Compound; Space group; Case; Method; Remark; Result; experimental value
Al1 Ir1 Li1 Nb1; P-42m, no. 111; (100) plane strained biaxially by -1.6%; GGA-PBEsol; -; volume per atom 14 Å³/atom; -
KAgGaBO4; I-4; -; SevenNet-l3i5 (machine-learned potential); without LO-TO splitting; highest Γ-point phonon frequency 843 cm-1; -
FeIr2Zn; R-3m; spins tetrahedral; HSE06; -; net spin moment 0.0 μB/atom; -
ScC2; C2/m; -; GGA-PBEsol; -; "cell parameter a 4.759 Å; b-axis lattice constant 4.676 Å; c 5.912 Å; ρ 3.518 g/cc; nearest-neighbor distance averaged over all atoms 1.619 Å; lattice parameter β (conventional cell) 98.19 °"; -
Se3 Zr1; Cmcm, no. 63; -; GFN1-xTB (tight binding); -; computed energy band gap 0.0 eV; Se3 Zr1 (Se3 Zr1 type, P21/m): optical gap = 1.25 eV
As1 Ga4 N1 P2; Cm, no. 8; +3% uniaxial deformation along [001]; HSE12; -; computed energy band gap 0.5 eV; -
Al4 As3 Na4 P1; P1, no. 1; -; PET-OMAD-S (machine-learned potential); -; "Hill shear modulus 17.15 GPa; VRH-averaged elastic modulus E 44.44 GPa; Poisson's ratio (Voigt–Reuss–Hill average) 0.296; longitudinal wave velocity of the polycrystalline aggregate 4.612 km s⁻¹; polycrystalline transverse sound velocity 2.484 km s⁻¹; θD^el 291.7 K"; -
Mg2 S3 Te1 Zn2; Pmmm, no. 47; -; HSE06; -; electronic density of states near the Fermi level (within about 0.2 eV) 0.066 states/eV per atom; -
Cr1 N2 W1; Cm, no. 8; -; GGA-PBEsol; -; formation enthalpy -0.5 eV per atom; -
Gd1 Sn3; P4/mmm, no. 123; -1.5% axial strain along [110] at fixed cross-section; GGA-PBEsol; -; "nearest-neighbor distance averaged over all atoms 3.238 Å; minimum distance from Gd to its nearest neighbors 3.238 Å; longest Gd bond length in the first coordination shell 3.287 Å"; -
Al3 As3 Ga1 Sb1; P3m1, no. 156; -; GGA-PBEsol; -; computed energy band gap 0.0 eV; -
Fe1 Mn1 Ni5 Pt1; Amm2, no. 38; +3% axial strain along [100] at fixed cross-section; r²SCAN; -; "electronic density of states near the Fermi level (within about 0.2 eV) 0.458 states/eV per atom; spin polarisation of the electronic states near the Fermi level -37.91 %; maximum site-projected spin moment 3.732 μB"; -
Br1 Cl2 I1 Mn2; Cm, no. 8; FM configuration; HSE06; -; computed energy band gap 2.8 eV; -
hexagonal LiO; -; (10-10) plane strained biaxially by -3%; HSE06; -; "c 7.383 Å; ρ 2.490 g/cc; nearest-neighbor distance averaged over all atoms 1.748 Å; minimum distance from Li to its nearest neighbors 1.929 Å; longest Li bond length in the first coordination shell 2.156 Å; strain component in the direction normal to (10-10) 1.378 %"; "unstrained LiO (P63/mmc): density = 2.31 g/cm³; unstrained LiO (hexagonal, P63/mmc): c = 7.71 Å"
Ba1 O6 Ru1 Sb1; P312, no. 149; -; PBEsol+SOC; -; net spin moment 0.3 μB/atom; -
CSe2; P42/mnm; at 1 GPa; LDA; -; volume per atom 24 Å³/atom; -